First-principles data

With PBEsol on HSE06 geometries, we obtain for the Ca_Al-F_O complex in corundum (aluminium oxide) (charge -1, spin 1/2, about C1 symmetry, nucleus: O with 4 Al at 1.86 to 1.98 Å, 1.91 Å from the atom with the most spin) (remark: this charge is never the stable one) a Fermi contact hyperfine coupling a_iso of ¹⁷O of -61.7 MHz, an anisotropic ¹⁷O hyperfine coupling constant b (A∥ = a + 2b) of -3.00 MHz, a ¹⁷O quadrupolar coupling constant CQ of 2.23 MHz and a spin density integrated over the atom's Voronoi cell of 0.029 electrons.
With HSE, we obtain for the Ca_Hf-N_O complex in monoclinic hafnium dioxide (charge +2, spin 1/2, on the O site with 3 Hf at a mean 2.08 Å, about C1 symmetry, nucleus: O with 3 Hf at 2.13 to 2.20 Å and 1 Ca at 2.32 Å, 2.68 Å from the atom with the most spin) a Fermi contact hyperfine coupling a_iso of ¹⁷O of -3.04 MHz, an anisotropic ¹⁷O hyperfine coupling constant b (A∥ = a + 2b) of -3.20 MHz, a ¹⁷O quadrupolar coupling constant CQ of 1.29 MHz, a quadrupole asymmetry parameter of 0.34, a spin density integrated over the atom's Voronoi cell of 0.018 electrons and a p-orbital spin population in the atom's PAW sphere of 0.014 electrons.
Calculations on the Si_Zr-Ta_Zr complex in monoclinic zirconium oxide (charge 0, spin 1/2, about C1 symmetry, nucleus: O with 3 Zr at 2.08 to 2.14 Å, 2.79 Å from the atom with the most spin) with PBEsol on HSE06 geometries (remark: this charge is never the stable one) yield a Fermi contact hyperfine coupling a_iso of ¹⁷O of -42.7 MHz, an anisotropic ¹⁷O hyperfine coupling constant b (A∥ = a + 2b) of -4.32 MHz, a ¹⁷O quadrupolar coupling constant CQ of 0.73 MHz and a spin density integrated over the atom's Voronoi cell of 0.052 electrons.
With DD-PBE0 on HSE06 geometries, we obtain for B on Si's site next to N on O's site in HfSiO4 [I41/amd] (charge +3, spin 1/2, about C1 symmetry, nucleus: O with 1 B at 1.41 Å and 2 Hf at 2.13 to 2.34 Å, 2.58 Å from the atom with the most spin) a Fermi contact hyperfine coupling a_iso of ¹⁷O of 0.00 MHz, an anisotropic ¹⁷O hyperfine coupling constant b (A∥ = a + 2b) of -1.72 MHz, a ¹⁷O quadrupolar coupling constant CQ of -4.45 MHz and a spin density integrated over the atom's Voronoi cell of 0.011 electrons.
With DD-PBE0 on HSE06 geometries, we obtain for Y_Hf in ordered Hf₀.₅Zr₀.₅O₂ [Pc, #7] (polar orthorhombic phase, Hf and Zr in alternate (001) planes, charge +1, spin 1, about C1 symmetry, nucleus: O with 1 Hf at 2.01 Å, 1 Zr at 2.13 Å and 1 Y at 2.40 Å, 2.36 Å from the atom with the most spin) (remark: a lower, rearranged state exists; the defect's images may have set the spin's place) a Fermi contact hyperfine coupling a_iso of ¹⁷O of -17.0 MHz, an anisotropic ¹⁷O hyperfine coupling constant b (A∥ = a + 2b) of -25.5 MHz, a ¹⁷O quadrupolar coupling constant CQ of -5.11 MHz and a spin density integrated over the atom's Voronoi cell of 0.318 electrons.
Calculations on Os_Ti in tetragonal strontium titanium oxide (charge +2, spin 1, about C1 symmetry, nucleus: O with 1 Os at 1.96 Å, 1 Ti at 1.98 Å and 2 Sr at 2.74 to 2.75 Å, 1.96 Å from the atom with the most spin) with DD-PBE0 on HSE06 geometries (remark: some of the distortion may be the host's own) yield a Fermi contact hyperfine coupling a_iso of ¹⁷O of -1.23 MHz, an anisotropic ¹⁷O hyperfine coupling constant b (A∥ = a + 2b) of 4.45 MHz, a ¹⁷O quadrupolar coupling constant CQ of -4.27 MHz and a spin density integrated over the atom's Voronoi cell of 0.114 electrons.
Calculations on Ge on Ga's site next to interstitial O in beta-Ga2O3 [C2/m] (charge 0, spin 1/2, on the Ga site with 4 O at a mean 1.84 Å, about C1 symmetry, nucleus: O with 1 Ge at 1.88 Å, 1 Ga at 1.99 Å and 1 O at 2.00 Å, part of the defect and with the most spin) with DD-PBE0 on HSE06 geometries (remark: this charge is never the stable one) yield a Fermi contact hyperfine coupling a_iso of ¹⁷O of -112 MHz, an anisotropic ¹⁷O hyperfine coupling constant b (A∥ = a + 2b) of -99.9 MHz, a ¹⁷O quadrupolar coupling constant CQ of -9.93 MHz and a spin density integrated over the atom's Voronoi cell of 0.616 electrons.
Calculations on the Ge_Si-S_O complex in α-quartz silicon dioxide [P3₂21, #154] (charge +1, spin 1/2, about C1 symmetry, nucleus: O with 2 Si at 1.62 Å, 3.31 Å from the atom with the most spin) with DD-PBE0 on HSE06 geometries yield a Fermi contact hyperfine coupling a_iso of ¹⁷O of -5.21 MHz, an anisotropic ¹⁷O hyperfine coupling constant b (A∥ = a + 2b) of -1.73 MHz, a ¹⁷O quadrupolar coupling constant CQ of -5.37 MHz and a spin density integrated over the atom's Voronoi cell of 0.013 electrons.
With HSE, we obtain for Sn_La in hexagonal lanthanum(III) oxide [P-3m1, #164] (charge 0, spin 1/2, about C3v symmetry, nucleus: O with 4 La at 2.36 to 2.47 Å, 3.95 Å from the atom with the most spin) (remark: this charge is never the stable one) a Fermi contact hyperfine coupling a_iso of ¹⁷O of -3.01 MHz, an anisotropic ¹⁷O hyperfine coupling constant b (A∥ = a + 2b) of -1.69 MHz, a ¹⁷O quadrupolar coupling constant CQ of -0.45 MHz, a quadrupole asymmetry parameter of 0.00, a spin density integrated over the atom's Voronoi cell of 0.021 electrons and a p-orbital spin population in the atom's PAW sphere of 0.008 electrons.
Calculations on Cu on Zn's site next to interstitial Li in wurtzite ZnO [P63mc] (charge +1, spin 1/2, about C1 symmetry, nucleus: O with 1 Cu at 1.96 Å and 3 Zn at 2.00 to 2.02 Å, 1.96 Å from the atom with the most spin) with r2SCAN on HSE06 geometries (remark: in a test radical the isotropic part was over 25% off the all-electron value) yield a Fermi contact hyperfine coupling a_iso of ¹⁷O of -38.2 MHz and an anisotropic ¹⁷O hyperfine coupling constant b (A∥ = a + 2b) of -17.4 MHz.
With HSE, we obtain for N_O in ZrSiO₄ (zirconium orthosilicate) [I4₁/amd, #141] (charge +2, spin 1/2, about C1 symmetry, nucleus: O with 1 Si at 1.60 Å and 2 Zr at 2.15 to 2.35 Å, 2.5 Å from the atom with the most spin) (remark: a lower, rearranged state exists) a Fermi contact hyperfine coupling a_iso of ¹⁷O of -5.88 MHz, an anisotropic ¹⁷O hyperfine coupling constant b (A∥ = a + 2b) of -8.28 MHz, a ¹⁷O quadrupolar coupling constant CQ of -2.95 MHz, a quadrupole asymmetry parameter of 0.73, a spin density integrated over the atom's Voronoi cell of 0.046 electrons and a PAW-sphere s spin population of the atom of 0.001 electrons.